Simulation summary

Compound, Space group, System, Theory, Remark, Result
Al2IrMo5, No. 115, -, HSE, doubtful: it includes the strain energy of another functional's geometry, formation energy per atom -0.24 eV per atom
CeHS, No. 194, -, GGA-PBEsol, -, cell volume per atom 15.9 A^3/atom
Al2BaO7Sb2, No. 155, under uniaxial strain of -1.2% in the [11-20] direction, GGA-PBEsol, -, elastic strain energy 0.588 meV per atom; uniaxial stress σ (positive in tension) -0.896 GPa
FeNi2S4, No. 12, keeping the FeNi2Se4 lattice, r²SCAN, -, wavenumber of the lowest-lying optical phonon at the Brillouin zone centre (negative if imaginary) 45.69 cm^-1
Hg4MgS4Se, No. 160, +1.6% biaxial strain parallel to (0001), PBEsol+D3(BJ), -, elastic strain energy 3.292 meV per atom; mean biaxial stress (tension positive) 1.341 GPa
GaNZr2, No. 8, -, GAM, -, average DOS within approximately ±0.4 eV of the Fermi level 0.383 states/eV per atom
Ir2Zn3, No. 164, -, LAK, doubtful, average DOS within approximately ±0.2 eV of the Fermi level 0.535 states/eV per atom
CaS2Sc, No. 123, keeping the CaYS2 lattice, HSE, -, average DOS within approximately ±0.2 eV of the Fermi level 0.343 states/eV per atom; mean carrier speed at the Fermi energy 6.596 10⁵ m/s
Al3As3In2P2, No. 44, -, r²SCAN, -, wavenumber of the lowest-lying optical phonon at the Brillouin zone centre (negative if imaginary) 56.37 cm^-1; average ε∞ 8.899; n∞ (orientational average) 2.983
Cd2GeO4 (cadmium orthogermanate), No. 121, -, AM05, -, incompressibility 59 GPa
KNbO3 (potassium niobate), No. 99, under uniaxial strain of -1% in the [001] direction, GGA-PBEsol, -, theoretical VBM–CBM gap 1.56 eV
Al4Au4Hf3Zr, No. 44, -, MACE-MPA-0 (machine-learned potential), -, formation energy per atom -0.57 eV per atom
Sn3CGe2, I-4m2, -, HSE, -, cell volume per atom 23.9 A^3/atom
Al2C3Ta, No. 164, +1% biaxial strain parallel to (10-10), GGA-PBEsol, without LO-TO splitting, maximum zone-center phonon frequency (no LO-TO splitting) 663 cm^-1
AgIn2Zn, No. 99, -, vdW-DF2, -, theoretical VBM–CBM gap 0.00 eV
Na4AuHCl2, P2/m, -, MACE-MPA-0 (machine-learned potential), -, "arithmetic mean of the Voigt and Reuss shear moduli 9.99 GPa; isotropic Young's modulus in the Voigt–Reuss–Hill (VRH) scheme 25.94 GPa; VRH Poisson's ratio 0.298; longitudinal wave velocity of the polycrystalline aggregate 3.242 km s⁻¹; speed of sound (shear waves, polycrystal) 1.738 km s⁻¹; elastic Debye temperature θD 204.2 K"
F6FeRb, No. 166, -, GGA-PBEsol, -, net magnetic moment μ 0.38 μB per atom
Au2PtTi, No. 123, -, r²SCAN, doubtful: two programs disagree under PBEsol, c 3.973 Å
CdGaSbTe, No. 160, -, B3PW91, -, cell volume per atom 32.1 A^3/atom
I2Br, C2, +2% uniaxial strain along [010], r2SCAN+D3(BJ), without LO-TO splitting, maximum zone-center phonon frequency (no LO-TO splitting) 167 cm^-1
Co2Ir3Ti3, No. 189, -, r²SCAN, -, cell volume per atom 13.7 A^3/atom
BeO4Zn3, No. 121, -, r²SCAN, -, wavenumber of the lowest-lying optical phonon at the Brillouin zone centre (negative if imaginary) 144.8 cm^-1; average ε∞ 3.891; n∞ (orientational average) 1.973; refractive index difference ne − no -0.001
Ni10SnSb, C2/m, -, HISS, -, theoretical VBM–CBM gap 0.00 eV
Ti6Nb2PdPt3, I4mm, -, PET-OMAD-S (machine-learned potential), -, largest normal-mode wavenumber at the simulation cell's Brillouin-zone center 277.6 cm^-1